DFT results

B2GP-PLYP-D3(BJ)//ωB97X-D3(BJ) gives the gas-phase dissociative electron attachment e⁻ + SbHMe2 → SbMe2 + H⁻ (remark: not checked against measurements) a 0 K thermochemical limit for the reaction of 2.21 eV.

DFT (r2SCAN) gives hexagonal GaN (layered, basal planes fixed flat) with site occupancies of 4.17% Zn (cation) and 4.17% O (anion) (σ = 0, single SQS configuration, Ga₄₆Zn₂N₄₆O₂) (remark: not checked against measurements) an a-axis lattice constant of 3.305 angstrom and a lattice constant c of 4.749 angstrom.

transition-state theory on optB88-vdW//r²SCAN+rVV10 gives the reaction O-H* + Ru(C6H6)(chd) → O-Ru(C6H6)(chd·H)* (Ru(C6H6)(chd) = (benzene)(1,3-cyclohexadiene)ruthenium) on amorphous Al2O3 with 7.2 OH per nm² (1.11 nm² cell, gas at 10 Pa) (remark: r2SCAN+rVV10 missed its lab check on sticking probabilities; a lower path may exist; includes a surface proton's move; one patch of a glass that a learned potential made; other bonds change too; the slab has a lower form) an Arrhenius activation energy of the surface reaction starting from the adsorbed state at 250 °C of 0.84 eV, a decadic logarithm of the rate coefficient in s⁻¹ for reaction out of the adsorbed state at 250 °C of 3.1 and a log10 of the one-way (forward) rate per site in s⁻¹ at 250 °C, with no reverse reaction of -0.7.

HSE06 on r²SCAN+rVV10 geometries predicts that ZrO₂ in the tetragonal P42/nmc structure with Ba replacing 3.12% of the cations, charge-balanced by vacancies on 1.56% of the O sites (-1% biaxial strain relative to the polar phase's (111) plane, lowest-energy orientation for this phase, one Zr₃₁BaO₆₃ SQS cell) (remark: the same calculation in r2SCAN+rVV10 missed its lab check) has a total energy difference with respect to the Pca2_1 ferroelectric film of 19.3 meV per formula unit.

TASK on r²SCAN geometries gives R3m-phase InGaZnO₄ doped on the In site at Ta/(Ta + In) = 25 at.% (3.1×10²¹ Ta atoms/cm³) (periodically doped crystal, Ga and Zn segregated by layer, neutral dopants, cell held at the pristine r2SCAN size and shape, no spin-orbit interaction) (remark: not checked against measurements; dopant states pin the Fermi level, so the carrier count is an estimate) a mean energy of the third-lowest majority-spin Ta d level in the conduction band (above the valence band edge) of 4.63 eV, a bottom of the third-lowest majority-spin Ta d level in the conduction band (above the valence band edge) of 4.24 eV, a top of the third-lowest majority-spin Ta d level in the conduction band (above the valence band edge) of 4.96 eV, a filling of the third-lowest majority-spin Ta d level in the conduction band of 3.0 % and a share on Ta of the third-lowest majority-spin Ta d level in the conduction band of 69 %.

DFT (PBEsol) predicts that diffusion of the Co self-interstitial along the coincidence interface of Si-terminated CoSi2(111) with Si-terminated 3C-SiC(111) (coincidence-site match of 9:13 surface cells, θ = 13.9°, SiC strain 1.5%, 1.5%) (remark: the same calculation in r2SCAN missed its lab check; an idealized interface; not relaxed in its magnetic state) has an Em along [1̄01] of 2.59 eV, an Em along [12̄1] of 2.59 eV, a lowest-direction migration energy relative to bulk of 0.00 eV and a migration barrier in the easiest direction minus the bulk's, plus the segregation energy of 0.21 eV.

HISS predicts that P_{N} in beta-trisilicon tetranitride (N sublattice position coordinated by 3 Si atoms, mean separation 1.74 Å, total spin magnetization 0 μB (charge state 0), 1 μB (charge state -1)) (remark: one charge is never the lowest (negative U); this method missed its lab check) has an E(0/-) - E_VBM of 5.90 eV and an E_CBM - E(0/-) of 0.72 eV.

r²SCAN+rVV10 predicts that Ti-doped t-HfO₂ (P42/nmc, 12.5% Ti on cation sites) (-2% biaxial strain relative to the polar phase's (001) plane, lowest-energy orientation for this phase, one Hf₂₈Ti₄O₆₄ SQS cell) (remark: this method missed its lab check; the tetragonal cell is distorted, and is tetragonal only on average) has a mean static relative permittivity at constant strain of 32.6, a static dielectric constant ε33 along the film normal (fixed strain, 4-fold axis along the normal) of 18.7, a lowest principal low-frequency permittivity at constant strain, electronic plus ionic of 18.6, an intermediate principal clamped static permittivity ε^S of 33.7 and a largest principal static dielectric constant at fixed strain of 45.5.

HISS predicts that H₂ as a molecular interstitial in an amorphous oxide with cation composition In:Zn = 2:1 (EF at the CBM, relative to H₂ gas) (remark: a learned potential made the glass; not checked against measurements) has a standard deviation over sites beside voids of the formation energy (charge 0, where H2 splits as it settles) of 0.20 eV and a spread (1σ) in formation energy over sites adjacent to voids for H₂ that stays intact at charge 0 of 0.07 eV.

hybrid DFT (HSE06) gives Cl_{C} in cubic carbon [#227] (charge +2, spin 1/2, about C3v symmetry, nucleus: C with 4 C at 1.51 to 1.55 Å, 4.29 Å from the atom with the most spin, mean of 3 alike) an isotropic HFCC for ¹³C of 8.00 MHz, a ¹³C anisotropic hyperfine parameter b (A∥ = a + 2b) of 0.48 MHz, a spin density integrated over the atom's Voronoi cell of 0.006 electrons and a l = 0 projected spin population in the atom's PAW sphere of 0.001 electrons.

scalar-relativistic Hartree-Fock gives a free pair of neutral germanium and iridium atoms (state: lowest found, energy reference: free atoms) (remark: not checked against measurements; lacks spin-orbit coupling, which matters here) a V(r = 1.6 Å) of 10.78 eV, a V(r = 1.8 Å) of 2.797 eV and a V(r = 2 Å) of -0.181 eV.

BEEF-vdW on rev-vdW-DF2 geometries gives an ordered monolayer of the phosphonic acid C18H39O3P (R-PO(OH)2 → RPO3H* + ½ H2, R = octadecyl) on pristine Mo(110) (remark: not checked against measurements; a small difference, which magnifies errors) an incremental reaction energy per added molecule (3.58 → 4.09 nm⁻², negative if exothermic) of -1.9 eV and an incremental reaction energy per added molecule (4.09 → 4.77 nm⁻², negative if exothermic) of -5.1 eV.

DFT-LDA predicts that polar orthorhombic (Pca21) HfO₂ with C on 3.12% of the cation sites (zero external stress, single Hf₃₁CO₆₄ SQS cell, lowest-lying free (unconstrained) switching path found, 32-f.u. cell) (remark: not checked against measurements) has a ferroelectric switching barrier of 75.0 meV per formula unit.

ωB97M-V//ωB97X-D3(BJ) gives the gas-phase dissociative ionization e⁻ + Ru(C4H6)(CO) → Ru(C4H6)⁺ + CO + 2 e⁻ (ligand: butadiene) (remark: not checked against measurements) a 0 K thermochemical limit for the reaction of 8.38 eV.

PBE0-D3(BJ)//ωB97X-D3(BJ) gives gaseous Cr(CO)5 (name: pentacarbonylchromium) (remark: a ground state's spin is unsure) an adiabatic ionization potential of 7.98 eV.

HSE06-D3(BJ)//r²SCAN+rVV10 gives the reaction AcOH → OAc* + H* (by O-H scission, opening one of the surface's Si-O bonds; AcOH = acetic acid) on methylated amorphous SiO2 (a model of SiOCH), with 2.8 Si-CH3 and 1.4 OH per nm² (1.45 nm² cell) (remark: r2SCAN+rVV10 missed its lab check on barriers; a lower, reacted state exists; one patch of a glass that a learned potential made; the slab may have a lower form) an activation barrier relative to the adsorbed state of 1.63 eV.

DFT (r2SCAN) predicts that Cr on Ga's site at the threading screw (c-type) dislocation in GaN [P63mc] (Burgers vector [0001], line along [0001], lowest core structure found, one defect per 10.4 Å of line) (remark: this method missed its lab check in Si; an electronic state is unsure) has a defect–dislocation interaction energy at defect charge q = +1, with attraction counted as positive of 1.08 eV and a defect–dislocation interaction energy at defect charge q = 0, with attraction counted as positive of 1.39 eV.

transition-state theory on optB88-vdW//r²SCAN+rVV10 gives (cyclopentadienyl)tris(dimethylamido)hafnium adsorbed on a full inhibitor layer of aniline (bound by aniline + OH* → C6H6N* + H2O; 4.2 per nm²) on a-HfO₂ with a surface OH coverage of 6.7 per nm² (A = 1.19 nm², P = 10 Pa) (remark: not checked against measurements; one patch of a glass that a learned potential made; with estimated vibrations) a lg θeq for molecular adsorption at 250 °C, with no reactions considered of -6.9.

ωB97M-V//ωB97X-D3(BJ) gives the gas-phase dissociation CHF=CH⁻ → C2H2 + F⁻ (parent molecule: 2-fluorovinyl radical) (remark: not checked against measurements) a reaction energy for dissociation at 0 K of 0.21 eV.

transition-state theory on ωB97M-V//r²SCAN+rVV10 gives tetrakis(tert-butoxo)hafnium adsorbed on a-TiO₂ with a surface OH coverage of 4.1 per nm² (1.46 nm² supercell) (remark: not checked against measurements; crowded by its periodic images; one patch of a glass that a learned potential made) an Arrhenius activation energy of molecular desorption at 250 °C of 2.46 eV, a base-10 logarithm of the rate constant for desorption of the intact molecule in s⁻¹ at 150 °C of -7.4, a base-10 logarithm of the rate constant for desorption of the intact molecule in s⁻¹ at 250 °C of -1.8, a base-10 logarithm of the rate constant for desorption of the intact molecule in s⁻¹ at 350 °C of 2.0 and a base-10 logarithm of the rate constant for desorption of the intact molecule in s⁻¹ at 450 °C of 4.7.

rev-vdW-DF2 predicts that Mo(HF)(NH)F₅* → Mo(NH)F₅* + HF* on the Mo/N-terminated β-Mo₂N(001) surface (remark: this method puts whole depositions too far uphill; a bond is so stretched that an adsorbate may be little more than its pieces) has a ΔE of reaction with adsorbates at infinite separation of -0.31 eV.

ωB97M-V/SMD//B3LYP-D4 gives the third transition state in the aqueous cleavage of the Si-O bond of Si(OH)2F-OSiH3 (a cluster model of SiO2) by NH2OH (by its O) (3 further explicit waters, etchant at 1 mol/L, associative path; at this point: Si-O breaks) a Wiberg bond index (WBI) for the Si-O bond to the departing group of 0.19, an IAO charge on the central Si atom of 1.94 e and a charge of the departing O atom in the intrinsic atomic orbital basis of -0.87 e.

ωB97M-V//ωB97X-D3(BJ) predicts that the gas-phase dissociative ionization e⁻ + BF2(NH2) → BF(NH2)⁺ + F + 2 e⁻ (remark: not checked against measurements) has a 0 K thermochemical limit for the reaction of 14.39 eV.

r²SCAN+rVV10 gives Si on Te's site in ZnTe [F-43m] (remark: this charge state isn't settled) a Q_Bader(Si), q = 0 of -0.20 e.